Q: What does BEEF-vdW give for a neutral Pt vacancy (site 1 of 3) in La2Pt4Al3Sn (P-4m2) (30-atom cell)?
A: The density of states N(E) averaged over approximately E_F ± 0.4 eV is 0.570 states/eV per atom.